Simulation summary

Ruddlesden-Popper phase Sr3Ti2O7, I4/mmm film, (001) orientation, biaxial strain of -0.5%, a ≤ b along the ideal Ruddlesden-Popper axes by r2SCAN+rVV10 (remark: this method missed its lab check; r2SCAN+rVV10 missed a lab check of how strain shifts anatase's soft mode) -> Δε_soft/ε_ion along a 0.75, fractional soft-mode contribution to ε_ion along b 0.75
atomic H adsorbed on Si-terminated NiSi2(111) precovered with 2.6 Si per nm², surface cell area 1.15 nm² by optB88-vdW//rev-vdW-DF2 (remark: the same calculation in rev-vdW-DF2 missed its lab check on clean surfaces) -> formation energy with H2(g) as the reference state -0.38 eV, adsorption energy penalty vs. the clean surface (positive = weaker binding) -0.08 eV
ordered Mg0.75Cd0.25Te in #215, Mg-site In, alloy with ordered site occupancies by DD-RSH-CAM (remark: a charge may not be stable; this method missed its lab check on levels) -> E_ZPL (hole capture, initial charge 0) 2.63 eV, relaxation energy for hole capture in charge state 0 0.47 eV, average phonon energy for hole capture in charge state 0 18 meV, lower-bound estimate of the Huang–Rhys parameter S for hole trapping in charge state 0 26.4, crossing-point barrier for nonradiative multiphonon hole capture by the center in charge state 0 2.48 eV, luminescence band maximum for radiative capture of a hole by the defect with charge 0 2.16 eV
OH⁻-induced splitting of InF2(H2O)-NHIn(OH)2(H2O) (InN model cluster) at its In–N bond under aqueous conditions, explicit solvation by 3 extra waters, 1 molar etchant, hydrolytic mechanism by ωB97M-V/C-PCM//B3LYP-D4 (remark: this method missed its lab check; the change with temperature is unreliable; the metal has fewer neighbors than in many solids, so may react far more easily than its film; the metal may hold too few waters; ωB97M-V's barriers on metals are below measured ones; forms with a further bridge, which can be much lower, were left out) -> log10 of the pseudo-first-order Eyring rate constant per bond in s⁻¹ at 80 °C and 1 mol/L etchant 4.8
the product complex of the gas-phase abstraction InCl3 + GeH3 → InCl2 + GeH3Cl, doublet by ωB97X-D3(BJ) -> relative entropy at 298 K and 1 bar (vs. separated reactants) -130.7 J/(mol K), Hirshfeld charge of the first reactant fragment -0.26 e, summed atomic spin populations Σρ_spin of the reactant 1 fragment 0.99
H elimination from adsorbed Si2H6 to adsorbed SiH3SiH2 on Si-terminated PtSi(011) (lattice axes b < a < c) carrying 6.3 Cl/nm², surface cell area 1.58 nm² by harmonic transition-state theory on rev-vdW-DF2 (remark: this method missed its lab check on clean surfaces' barriers; the surface itself rearranges) -> lg(k_rev/s⁻¹) at 300 °C, site-normalised, unit coverages 10.0
monoclinic HfO2 in P21/c, Zr on Hf's site next to interstitial Cu, charge -1, atom: Zr with 7 O at 2.12 to 2.30 Å and 1 Cu at 2.58 Å, part of the defect by r2SCAN ΔSCF (remark: such values missed their lab check, which had only other elements) -> Zr 3d core-level binding energy shift relative to substitutional Zr on the Hf site in charge state 0 -1.49 eV, Zr 3d initial-state CLS vs. Zr_Hf (q = 0) -0.81 eV, final-state contribution to the Zr 3d core-level shift relative to Zr on the Hf site in charge state 0 -0.68 eV
6-layer WS2 slab with layer registry AbA BcB CaC AbA CaC BcB, anions in capitals, site order: bottom to top, uppercase = anion by rev-vdW-DF2 with spin-orbit coupling (remark: not checked against measurements) -> zone-center VBM energy with the top-side vacuum level set to zero -5.265 eV, contribution of layer 1 from the bottom to the valence band maximum 1 %, contribution of layer 2 from the bottom to the valence band maximum 7 %, contribution of layer 3 from the bottom to the valence band maximum 26 %, contribution of layer 4 from the bottom to the valence band maximum 41 %, contribution of layer 5 from the bottom to the valence band maximum 22 %
H-free a-SiO_xC_y with 9 at.% C (cell composition Si42C10O64), reaction Si-C + HBr → Si-Br + H-C of one molecule with one Si-C bond, attack at Si with 3 O and 1 C nearest neighbors, breaking a typical 1.85 Å bond to C, which has 4 Si neighbors and bond angles of 106°, 114° and 122° with that bond by r2SCAN+rVV10 (remark: not checked against measurements; the glass is a bond-switching model) -> encounter complex energy relative to the infinitely separated molecule and glass -0.44 eV
(001) superlattice composed of the perovskites CaTiO3 and CaHfO3, P21 structure at zero stress, 1 + 1 cation planes per period, a ≤ b (pseudocubic) by r2SCAN+rVV10 (remark: not checked against measurements) -> length of lattice vector a 3.898 Å, length of lattice vector b 3.908 Å, lattice constant c 3.892 Å, V per formula unit 59.26 Å³, mean angle subtended at a shared anion by adjacent octahedral cations 149.6 degrees, maximum deviation of the cell angles from 90° 1.5 degrees
non-crystalline InGaZnO4 carrying 6.9 OH per nm² of surface, In atom (bonded to 3 C, and to O of the surface) of intact adsorbed (3-dimethylaminopropyl)dimethylindium, 0.86 nm⁻² coverage by r2SCAN ΔSCF on r2SCAN+rVV10 geometries (remark: its lab check passed, but had no case like this; one small patch, and a learned potential made the glass; the surface is metastable, as it has a lower form; partly dissociated, with a bond stretched by over 18%; a bond of the surface opens) -> In 3d5/2 CLS relative to the substrate component -0.43 eV, In 3d5/2 CLS in the initial-state approximation, relative to the substrate peak -0.62 eV, final-state contribution to the In 3d5/2 core-level shift relative to the substrate peak 0.19 eV
YAG (yttrium aluminium garnet), Y-site Ba, chemical potentials referenced to the elemental phases by r2SCAN with HSE06 band edges (remark: not checked against measurements) -> formation energy for EF in the middle of the band gap 4.75 eV, thermodynamically stable charge state at EF = E_VBM + Eg/2 -1 e